Relaxed structures from a DFT study of amorphous LaSi2; melt-quenched

They can include metastable forms, forms that only their symmetry keeps from distorting, and reference structures, such as a clean host or a free molecule. Many lattices were held, and may come from another functional. Learned potentials proposed many of the starting structures, and made any amorphous part.

A cell of the glass (47 La and 94 Si atoms), relaxed in PBEsol with its volume free:
141
Lattice="14.7108 0 0 0 14.7108 0 0 0 14.7108" pbc="T T T"
La 0.541 5.032 0.103
Si 12.176 10.944 0.138
La 8.044 13.104 0.214
Si 5.721 0.817 0.31
La 6.286 3.912 0.4
La 2.981 13.655 0.378
Si 10.06 1.141 0.548
Si 1.268 7.831 0.716
La 0.465 10.921 0.738
La 5.599 8.482 0.844
Si 5.442 11.64 0.838
La 9.335 6.574 0.937
Si 3.271 3.618 1.004
Si 1.664 1.634 1.162
Si 12.69 13.06 1.189
La 12.766 8.226 1.519
Si 9.66 3.411 1.586
Si 2.862 9.244 1.585
Si 14.229 2.535 1.715
Si 8.246 9.131 1.822
Si 0.112 14.074 1.852
Si 5.703 13.802 1.975
Si 10.558 13.997 1.982
Si 11.54 4.795 2.116
La 10.185 11.1 2.446
Si 1.504 3.651 2.594
Si 6.78 5.912 2.623
Si 6.852 10.823 2.641
La 7.903 1.165 2.674
La 3.575 6.004 2.827
Si 0.548 7.076 2.815
Si 1.812 12.701 3.02
La 4.167 1.566 3.079
La 11.727 1.752 3.276
Si 7.704 12.903 3.407
Si 6.138 3.665 3.587
Si 11.131 6.689 3.605
Si 14.65 9.364 3.648
Si 2.101 10.34 3.573
Si 4.203 9.032 3.746
La 0.911 1.022 4.119
La 13.828 4.749 4.059
La 13.629 12.301 4.121
La 4.563 12.163 4.271
La 9.062 4.587 4.437
La 7.441 8.313 4.443
Si 11.956 9.61 4.473
Si 2.25 4.003 4.757
Si 6.257 5.582 5.018
Si 4.626 7.239 5.329
Si 7.038 14.205 5.302
Si 6.966 1.995 5.366
Si 1.7 12.962 5.427
La 10.135 13.495 5.402
Si 12.957 0.151 5.496
Si 9.877 10.179 5.473
La 1.605 7.761 5.593
Si 9.374 1.802 5.692
Si 13.907 9.717 5.953
Si 13.228 2.399 6.075
Si 5.12 9.6 6.106
Si 3.268 14.665 6.155
Si 0.749 3.104 6.352
La 4.619 3.383 6.523
La 12.017 7.301 6.624
Si 14.559 5.593 6.758
La 7.475 11.421 6.856
Si 0.252 11.718 6.935
Si 5.303 13.686 6.93
Si 12.854 13.043 6.988
Si 9.163 8.551 7.106
Si 3.824 6.281 7.304
Si 9.186 3.399 7.54
La 0.539 0.205 7.608
Si 3.549 8.571 7.73
La 3.354 11.557 7.673
La 6.474 7.356 7.867
Si 1.804 5.408 8.024
La 7.592 0.63 8.104
La 11.341 1.142 8.134
La 11.316 10.74 8.127
Si 2.17 3.016 8.305
Si 7.005 3.995 8.354
Si 9.622 13.251 8.485
Si 10.983 4.499 8.557
Si 14.214 6.854 8.78
La 13.909 3.773 9.024
Si 8.38 9.501 9.146
La 3.629 0.497 9.329
La 0.832 9.582 9.281
Si 5.81 12.836 9.282
Si 13.107 13.401 9.319
Si 6.09 10.377 9.374
Si 12.695 8.43 9.551
Si 5.879 2.349 9.715
Si 4.278 8.777 9.941
Si 1.857 12.906 9.947
La 4.152 4.885 10.092
Si 7.404 5.61 10.101
Si 1.514 6.665 10.055
La 10.072 7.063 10.194
Si 11.122 12.887 10.364
Si 9.488 0.028 10.546
Si 1.7 2.694 10.587
Si 14.52 12.066 10.776
Si 11.592 3.981 10.869
La 8.422 11.788 10.99
La 8.683 3.009 11.089
Si 11.592 1.56 11.163
La 14.598 0.349 11.384
La 4.008 11.296 11.595
La 6.735 8.318 11.717
La 13.613 6.328 11.76
La 6.282 14.657 11.937
Si 5.527 2.781 11.985
Si 1.739 4.913 11.95
La 12.491 10.17 11.999
Si 2.859 13.981 11.987
Si 6.404 4.933 12.106
Si 14.686 3.34 12.178
Si 0.961 10.268 12.331
Si 9.587 9.062 12.542
La 2.696 7.817 12.599
Si 10.734 5.318 12.736
Si 8.451 5.951 12.781
Si 1.053 12.632 12.895
La 2.955 2.077 13.197
La 11.318 13.892 13.339
Si 11.372 7.671 13.372
Si 6.42 11.059 13.388
Si 5.206 6.344 13.509
Si 14.591 8.509 13.614
Si 10.12 11.178 13.73
Si 3.363 5.003 13.797
La 12.136 2.884 13.91
Si 7.945 1.42 14.042
Si 9.158 3.746 13.978
Si 8.209 9.821 14.293
Si 14.303 14.142 14.259
Si 3.482 10.653 14.528
Si 12.28 5.745 14.656

A cell of the glass (47 La and 94 Si atoms), relaxed in PBEsol with its volume free:
141
Lattice="14.6294 0 0 0 14.6294 0 0 0 14.6294" pbc="T T T"
La 0.314 7.947 0.04
La 3.602 6.897 0.052
Si 13.27 14.541 0.096
La 5.65 1.548 0.235
Si 8.014 4.463 0.535
Si 2.551 1.178 0.652
Si 12.262 6.805 0.666
Si 12.883 2.268 0.817
Si 5.686 4.751 0.837
Si 10.025 12.189 0.8
La 11.861 9.95 1.052
La 3.327 10.582 1.17
Si 4.711 13.297 1.162
La 8.13 9.74 1.326
Si 0.306 3.397 1.418
Si 2.313 13.458 1.361
La 10.745 0.35 1.662
Si 13.837 5.441 1.798
Si 8.336 2.414 1.906
Si 8.114 6.587 1.852
Si 10.307 7.6 2.034
Si 5.553 8.109 2.022
La 10.748 4.53 2.21
Si 0.068 10.193 2.212
La 3.324 3.692 2.404
Si 1.404 6.191 2.386
La 0.062 0.556 2.675
Si 1.685 8.543 2.713
La 7.457 13.673 2.68
Si 0.917 12.315 2.863
Si 5.588 5.78 2.976
Si 9.971 11.663 3.02
Si 6.157 2.476 3.076
Si 7.818 4.549 3.323
Si 4.933 12.14 3.409
Si 12.359 2.337 3.518
La 3.688 0.244 3.721
La 13.399 7.733 3.689
Si 4.872 9.755 3.687
Si 10.447 9.189 3.895
Si 6.903 10.996 4.104
Si 10.606 6.569 4.283
Si 10.07 13.691 4.322
Si 12.131 0.147 4.352
La 12.74 11.796 4.354
La 7.391 7.948 4.519
La 0.292 3.927 4.576
La 3.508 7.197 4.552
Si 6.438 0.956 4.873
La 9.425 2.231 4.878
La 2.176 10.67 5.111
Si 0.522 13.299 5.143
Si 8.849 5.345 5.42
Si 1.259 1.008 5.515
Si 3.037 2.699 5.558
Si 12.279 3.312 5.719
La 5.834 4.294 5.709
Si 8.243 14.226 5.722
Si 12.736 5.695 5.873
La 9.185 11.297 5.943
Si 5.087 9.775 6.092
Si 13.872 9.546 6.167
Si 2.57 13.515 6.301
Si 2.755 4.94 6.464
La 5.615 12.953 6.582
Si 4.804 1.433 6.691
La 10.716 7.937 6.838
Si 10.766 4.875 6.855
La 13.269 0.772 7.002
Si 7.253 1.791 6.987
Si 5.451 7.511 6.985
Si 11.9 10.606 7.006
Si 3.107 8.679 7.181
La 0.405 7.032 7.384
Si 7.843 7.326 7.433
Si 11.574 12.876 7.367
Si 10.871 2.585 7.6
Si 13.832 3.754 8.046
La 14.505 11.913 8.067
Si 2.992 12.164 8.242
Si 3.778 3.615 8.276
La 9.348 0.015 8.447
La 8.478 4.363 8.446
Si 13.059 9.093 8.447
La 2.212 0.948 8.494
Si 7.949 11.685 8.526
Si 1.46 4.414 8.641
Si 8.276 9.339 8.764
Si 2.003 9.825 8.941
La 5.203 10.185 9.198
La 3.456 6.682 9.279
Si 6.475 6.831 9.342
Si 5.569 4.565 9.469
La 5.81 1.585 9.578
Si 6.578 13.277 9.565
Si 12.161 13.662 9.644
La 12.14 5.927 9.781
Si 9.869 7.892 9.788
Si 4.263 13.504 9.788
La 10.84 10.912 9.878
Si 14.41 14.426 9.854
La 11.884 2.064 10.406
Si 14.564 3.552 10.529
Si 0.554 5.934 10.455
Si 8.606 2.514 10.725
Si 8.59 12.935 10.736
Si 8.59 6.255 10.832
Si 3.001 8.996 11.031
La 14.467 8.977 11.036
Si 13.613 12.245 11.137
La 2.081 12.172 11.206
La 2.878 3.782 11.319
Si 3.502 0.511 11.404
Si 9.979 4.41 11.383
Si 9.276 0.472 11.619
Si 11.329 8.539 11.641
La 7.157 8.63 11.875
Si 2.002 6.908 12.093
Si 8.42 11.251 12.307
Si 7.145 1.469 12.367
La 6.661 4.575 12.352
Si 4.418 10.307 12.476
La 0.589 0.955 12.565
La 5.778 13.037 12.567
Si 12.432 10.581 12.675
Si 12.684 7.062 12.76
La 11.103 13.277 12.892
Si 2.094 9.757 13.122
Si 12.355 1.476 13.234
La 13.596 4.378 13.321
Si 10.077 9.842 13.256
Si 3.042 14.028 13.576
La 9.702 6.652 13.734
La 9.732 2.644 13.75
Si 8.338 0.103 14.038
Si 4.049 3.986 14.002
Si 1.798 3.296 14.205
Si 5.585 9.249 14.347
La 0.162 12.048 14.27
Si 8.019 12.413 14.326
Si 6.681 7.071 14.424

A cell of the glass (47 La and 94 Si atoms), relaxed in PBEsol with its volume free:
141
Lattice="14.697 0 0 0 14.697 0 0 0 14.697" pbc="T T T"
Si 7.864 8.846 0.026
Si 11.671 2.292 0.075
Si 3.577 6.752 0.058
La 0.87 8.169 0.14
La 3.72 1.787 0.334
La 14.307 12.36 0.326
Si 2.463 13.579 0.359
Si 13.308 5.668 0.646
Si 12.836 9.536 0.62
Si 13.349 0.847 1.044
Si 4.24 4.782 1.115
Si 9.609 7.462 1.074
Si 4.054 8.911 1.056
Si 9.58 3.007 1.268
La 10.019 10.514 1.379
Si 7.763 12.592 1.704
Si 6.269 3.904 1.82
La 10.472 14.646 1.816
Si 2.103 3.823 1.911
La 6.284 7.089 1.857
Si 0.442 5.573 2.118
Si 4.215 13.901 2.082
La 2.555 11.282 2.307
La 6.803 0.977 2.363
Si 0.055 9.666 2.492
Si 5.506 11.8 2.526
La 12.487 3.486 2.742
La 1.241 0.854 2.835
La 12.449 7.509 2.761
Si 12.613 10.722 2.755
La 8.626 5.192 3.218
Si 14.554 12.078 3.26
Si 13.022 0.597 3.438
La 2.698 7.192 3.354
Si 9.525 8.158 3.416
Si 4.967 9.526 3.355
Si 9.415 2.255 3.54
Si 9.176 12.47 3.617
Si 3.975 0.878 3.749
Si 0.976 3.955 4.002
Si 6.9 12.994 4.016
La 4.29 3.86 4.164
Si 10.986 9.855 4.311
La 11.926 12.819 4.71
Si 11.19 1.285 4.756
Si 5.94 6.41 4.915
Si 3.126 9.838 4.925
La 7.84 10.106 4.995
Si 12.412 5.344 5.083
Si 1.107 12.846 5.13
Si 14.444 0.05 5.276
La 4.228 12.743 5.288
Si 5.599 0.971 5.403
La 14.591 10.012 5.534
La 8.436 0.047 5.754
Si 6.894 4.23 5.762
La 9.883 3.775 6.133
Si 8.048 6.303 6.228
La 10.841 7.675 6.25
La 13.712 2.706 6.262
La 0.583 5.929 6.316
Si 4.018 6.415 6.323
La 2.589 1.353 6.555
Si 2.507 8.237 6.577
Si 9.724 12.052 6.702
Si 5.208 2.802 6.964
Si 6.793 12.062 7.011
Si 2.585 10.658 7.197
Si 12.339 5.201 7.422
Si 3.566 4.46 7.613
Si 12.039 11.904 7.568
La 11.328 0.141 7.682
Si 7.521 2.516 7.678
Si 8.214 8.059 7.791
Si 12.667 9.723 7.966
La 14.553 13.693 7.994
Si 1.354 3.659 8.144
La 5.264 8.933 8.117
Si 4.616 11.778 8.123
Si 13.158 7.234 8.231
Si 2.785 13.231 8.248
La 5.75 0.025 8.427
Si 11.509 3.306 8.542
Si 8.639 13.228 8.556
La 6.474 5.207 8.799
Si 8.713 0.869 8.929
La 0.873 8.865 9.083
La 9.634 10.366 9.132
Si 13.273 1.803 9.176
Si 1.789 5.795 9.186
Si 1.015 1.596 9.265
La 10.174 6.146 9.495
Si 6.756 11.872 9.451
Si 3.101 0.451 9.554
Si 1.324 11.85 9.788
Si 4.003 6.573 9.853
Si 12.167 8.483 10.037
Si 7.67 8.112 10.143
Si 7.209 2.411 10.233
La 13.846 4.612 10.206
Si 10.494 13.761 10.329
Si 12.848 14.484 10.447
La 3.488 3.209 10.463
Si 3.523 8.807 10.52
La 13.009 11.452 10.615
La 10.398 2.114 11.027
Si 8.552 4.307 11.139
La 4.103 11.751 11.085
Si 7.089 10.284 11.169
Si 4.599 0.49 11.498
Si 13.827 1.766 11.57
La 7.702 13.99 11.574
Si 7.548 6.308 11.667
Si 4.973 5.449 11.755
Si 11.96 6.694 11.757
Si 14.004 8.128 11.778
Si 10.219 11.918 11.786
La 1.291 14.363 11.792
La 1.971 6.5 12.081
Si 1.02 11.403 12.194
Si 2.276 9.403 12.412
La 9.835 8.893 12.484
Si 12.458 3.202 12.737
La 5.469 8.198 12.815
Si 13.779 5.912 13.034
Si 13.872 10.044 13.137
La 11.747 14.337 13.188
Si 3.512 4.298 13.441
Si 4.261 13.736 13.381
La 6.741 3.674 13.502
Si 11.79 11.259 13.603
Si 6.077 0.605 13.802
Si 9.254 12.393 13.908
Si 9.307 1.564 14.021
La 10.672 5.152 13.974
Si 7.994 6.584 14.018
La 0.334 3.392 14.134
Si 3.287 10.587 14.196
La 6.263 11.336 14.31
Si 0.743 0.484 14.582
Si 7.985 14.243 14.637
